First-principles data

* a bilayer of HfSSe (S-Hf-Se from the bottom) on GaSe in AbbA CaB stacking, sites lettered from the bottom, anions in capitals, strained to a common lattice: optB86b-vdW (remark: not checked against measurements; sensitive to the choice of valence shells) energy relative to AbbA BcA stacking 13.30 meV per unit cell, interlayer spacing between the facing atomic planes 3.165 Å
* PtSSe(Se-Pt-S)/GaS in AbbA CaB stacking, PtSSe on top and its atoms listed from the bottom, sites lettered from the bottom, anions in capitals, strained to a common lattice: DFT (LDA) (remark: not checked against measurements) energy relative to AbbA BcA stacking -9.25 meV per unit cell, interlayer spacing between the facing atomic planes 2.961 Å, electrostatic potential step (vacuum above minus below) -741.5 mV, interlayer shear mode of rigid layers 18.1 cm-1, interlayer breathing mode of rigid layers 28.6 cm-1
* parallel bilayer of MgBr2 on GaSe midway between AbbA BcA and AbbA CaB stacking, sites lettered from the bottom, anions in capitals, strained to a common lattice: optB86b-vdW (remark: not checked against measurements; sensitive to the choice of valence shells) energy relative to AbbA BcA stacking 12.23 meV per unit cell, interlayer spacing between the facing atomic planes 3.370 Å